Calculated properties

When a neutral interstitial copper atom in WMoSTe₃ (P3m1) (calculated in a cell of 24 atoms) is calculated with rVV10, the maximum host-atom displacement Δr_max is 0.075 Å. When a neutral Sr-on-Ti antisite in cubic SrTiO3 (Pm-3m) (40-atom cell, from the pure elements) is calculated with optB86b-vdW (remark: doubtful: it includes the strain energy of another functional's geometry), the defect formation enthalpy ΔH_f is 10.9 eV. We ran PET-OMat-S+D3(BJ) (machine-learned potential) on TeSe5 (C2) and found that its enthalpy of formation is 0.0 eV/atom. We ran DFT (r2SCAN) on BeHgZnTe₃ (Cm) and found that its cell length a is 14.29 Å, its b is 4.290 Å, its lattice constant c is 6.163 Å, its volumetric mass density is 6.405 g/cm^3, its average nearest-neighbor distance is 2.552 Å and its β (conventional cell) is 115.5 °. When a neutral missing sulfur atom in a sheet of TaS₂ (36-atom cell, Ta-rich growth conditions) is calculated with WC (remark: doubtful: it includes the strain energy of another functional's geometry), the defect formation enthalpy ΔH_f is 0.5 eV. We ran optB88-vdW on a neutral missing tungsten atom in WAl₅ (P6₃22) (calculated in a cell of 48 atoms) and found that its mean density of states in a window of roughly ±0.4 eV centred on E_F is 0.230 states/eV per atom. We ran DFT-PBE on a neutral Ga vacancy in GaN (P63mc) (under +4.5% of biaxial strain in the (0001) plane, 36-atom cell) and found that its mean radial displacement of the defect's first coordination shell (positive outward) is 0.280 Å and its maximum host-atom displacement Δr_max is 0.306 Å. We ran HSEsol on a sheet of Sb₂S₃ (R3̄m) (1 monolayer) and found that its theoretical minimum vertical band gap is 1.361 eV. Experiment gives bulk Sb2S3 (Pnma) a smallest direct gap of 1.72 eV (single crystal, optical absorption). We ran HSE06+D3(BJ) on nitrogen on the oxygen site in LaPO₄ (I4₁/amd) (site fraction 1/24) and found that its theoretical width of the largest electronic gap close to E_F is 3.675 eV, its theoretical energy of the lowest unoccupied state relative to the highest occupied state is 2.482 eV, its net μ_spin per cell is 1 Bohr magnetons and its highest spin moment of any atom is 0.501 Bohr magnetons. Measurements on undoped LaPO4 (P21/c) find a band gap of 8.7 eV. When a neutral missing hafnium atom in Hf₂AlTiC₄ (Pmmm) (calculated in a cell of 32 atoms) is calculated with PBEsol+SOC, the mean density of states in a window of roughly ±0.4 eV centred on E_F is 0.339 states/eV per atom. When Hf₃CoPd₂Ge₃ (Amm2) is calculated with DFT-PBE, the volume is 17 Å3/atom. When Bi substituting for Zn in a sheet of ZnIn2S4 (under +1.2% of biaxial strain in its plane, 1 in 4) is calculated with r2SCAN+rVV10 (remark: doubtful), the net μ_spin per cell is 0.111 Bohr magnetons and the highest spin moment of any atom is 0.008 Bohr magnetons.